monoclinic hafnium oxide (No. 14), point defect B_i, total magnetic moment 1 μB for q = 0 and 0 μB for q = -1 | HSE06 hybrid DFT (remark: one charge is never the lowest (negative U); one vibration describes it poorly; such values missed their lab check) | Huang–Rhys factor in charge state 0, starting from the geometry of charge state -1: 27 | effective vibrational energy ħΩ of the charge 0 state along the 0/-1 configuration coordinate: 54 meV | Huang–Rhys factor in charge state -1, starting from the geometry of charge state 0: 34 | effective vibrational energy ħΩ of the charge -1 state along the 0/-1 configuration coordinate: 29 meV
aqueous-phase acidic hydrolysis of the silicon–nitrogen bond by H3O⁺ in silicon nitride modeled as the Si(NH2)(OH)2-NHSiH3 cluster, extra explicit waters: 3, etchant: 1 M, mechanism: associative | r2SCAN-D4/SMD//B3LYP-D4 (remark: this method missed its lab check) | Gibbs free energy of the fourth transition state (Si-N bond cleavage) relative to the separated reactants at 25 °C: -32.8 kJ/mol | Gibbs free energy of the product complex relative to the separated reactants at 25 °C: -58.6 kJ/mol
sapphire (alumina), point defect Sc_Al, neutral defects, 1 × 10²⁰ cm⁻³, directionally averaged | r2SCAN + T-matrix and Boltzmann transport (remark: this method missed its lab check) | lattice thermal conductivity κ_L at room temperature in the mass-only approximation for defect scattering: 38.0 W/m·K | lattice thermal conductivity κ_L at room temperature including only the force-constant perturbation of the defect: 36.0 W/m·K
IrH(CO)(a) → Ir(CO)(a) + H(a) on the Ir(111) facet | r2SCAN+rVV10//rev-vdW-DF2 (remark: the same calculation in rev-vdW-DF2 missed its lab check) | reaction barrier measured from the adsorbed reactant: 0.32 eV
interstitial N2 molecule in amorphous In-Ga-Zn oxide (In:Ga:Zn = 2:1:3), charge 0, as an N2 molecule, with N bonded to no metal, and N bonded to Zn at 2.20 Å | r2SCAN meta-GGA (remark: a learned potential made the glass) | r(N–N): 1.098 Å | wavenumber of the highest harmonic normal mode of the defect in a frozen host: 2342 cm^-1 | avg. Bader charge per atom of that N: -0.06 e
dissociative (e,2e) reaction of gas-phase PO2Br leading to neutral POBr and the O⁺ ion | PBE0-D3(BJ)//ωB97X-D3(BJ) (remark: not checked against measurements) | reaction threshold energy from thermochemistry at 0 K: 18.68 eV
uncovered W(100) substrate, one impact of a neutral 15 eV He atom, incidence: normal, impact parameters: 1.21 Å and 1.58 Å (two first-layer W atoms), slab temperature: 0 K, depth origin: topmost host atom, positive downward | r2SCAN molecular dynamics (remark: one trajectory, not a mean) | instantaneous projectile kinetic energy (t = 0.5 fs): 14.95 eV | instantaneous projectile kinetic energy (t = 2.9 fs): 14.81 eV | instantaneous projectile kinetic energy (t = 5.4 fs): 14.44 eV | instantaneous projectile kinetic energy (t = 7.8 fs): 13.37 eV | instantaneous projectile kinetic energy (t = 10.5 fs): 9.22 eV | instantaneous projectile kinetic energy (t = 14 fs): 5.36 eV
aqueous species Ni(NH3)5(H2O)²⁺, octahedral, spin multiplicity 3 | ωB97M-V/SMD//B3LYP-D4 with no outer waters | orbital energy of the HOMO: -9.189 eV | LUMO energy (may be a diffuse state): 0.681 eV | implicit solvation energy: -805.6 kJ/mol | molecular dipole moment referenced to the center of mass: 2.11 D
gas-phase conversion of HfI4 to Hf(SiH3)I3 via silylation by Si2H6 with release of SiH3I | ωB97X-D3(BJ) | ΔS‡(298 K, 1 bar) relative to separated reactants on the singlet surface: -168.4 J/(mol K) | zero-point vibrational energy contribution to the enthalpy of activation from separated reactants along the singlet path: 6.0 kJ/mol
aqueous cleavage of the Si-O bond of SiF3-OAs(OH)2 (a cluster model of arsenic-doped oxide) by HF with H3O⁺, extra explicit H2O: 3, etchant: 1 mol/L, preassociated, mechanism: associative | ωB97M-V/SMD//B3LYP-D4 (remark: this method missed its lab check; the change with temperature is unreliable) | maximum Gibbs energy rise from the reactants or any minimum to a later transition state at 80 °C: 44.5 kJ/mol | log10 of the Eyring rate constant per bond (s⁻¹) at 80 °C and 1 M preassociated etchant: 6.3
Ruddlesden-Popper Sr3Ti2O7 with 4 Ca for Sr in 2 formula units, lowest arrangement found, stress-free, space group Cmc21, the ideal Ruddlesden-Popper cell's axes a ≤ b, single domain at 0 K and fixed strain | r2SCAN+rVV10 with PBEsol's Born charges and ε∞ (remark: this method missed its lab check; a very soft mode makes the permittivity uncertain along one axis; the cell is polar, so this may be a frozen ferroelectric's response) | orientationally averaged static dielectric constant: 103 | static dielectric constant along a: 141 | static permittivity in the b direction: 141 | static dielectric tensor component ε_cc: 28.6
gaseous CoCp(CO)(N2), name: carbonyl(cyclopentadienyl)(dinitrogen)cobalt | B2GP-PLYP-D3(BJ)//ωB97X-D3(BJ) (remark: not checked against measurements; the double hybrid and the other functionals disagree; the ion is at best metastable) | E(neutral) − E(anion) at the anion's equilibrium geometry: -0.22 eV
krypton–rubidium neutral-atom pair in isolation, spin-polarized (unrestricted), lowest state found | scalar-relativistic r2SCAN | expectation value of S² at a separation of 2.2 Å: 0.75 | expectation value of S² at a separation of 2.4 Å: 0.75 | expectation value of S² at a separation of 2.6 Å: 0.75 | expectation value of S² at a separation of 2.8 Å: 0.75 | expectation value of S² at a separation of 3 Å: 0.75 | expectation value of S² at a separation of 3.25 Å: 0.75
BN (F-43m), Co on B's site, charge -1, 3 unpaired electrons, no free-carrier scattering | HSE06 (partly with r2SCAN force constants) + T-matrix and Boltzmann transport (remark: the same calculation in r2SCAN missed its lab check on dopants that give free carriers; the defect's scattering is probably a little low; leaves out scattering by the defect's spin or reorientation) | lattice thermal conductivity (LTC) with 1 × 10^17 defects/cm^3 at room temperature: 900 W/m·K | phonon thermal conductivity at room temperature and a defect density of 1 × 10¹⁸ cm⁻³: 866 W/m·K | phonon thermal conductivity at room temperature and a defect density of 1 × 10¹⁹ cm⁻³: 713 W/m·K | phononic thermal conductivity at room temperature with 1 × 10²⁰ defects per cubic centimeter: 372 W/m·K | 300 K lattice thermal conductivity at a defect density of 1E21 cm-3: 120 W/m·K
amorphous indium-zinc oxide (1:3 In:Zn), O atom (bonded to 2 In and 2 Zn; to 3 In and 2 Zn without the defect; 3.99 Å from the defect) at interstitial H (charge +1; as a hydroxyl; nearest metals Zn at 2.4 Å, Zn at 2.4 Å, Zn at 2.4 Å, In at 2.5 Å and In at 2.7 Å) | LAK on r2SCAN geometries (remark: such values missed their lab check; a learned potential made the glass; the sign means little, as η is near 1) | nuclear quadrupole coupling constant C_Q of ¹⁷O: 1.16 MHz
gas-phase ligand exchange between SiH2I2 and Zn(C2H5)2 to form SiH2ICH2CH3 and Zn(C2H5)I | ωB97X-D3(BJ) | entropy of reaction at 298 K and 1 bar: 0.7 J/(mol K) | ZPE contribution to the enthalpy of reaction: 3.7 kJ/mol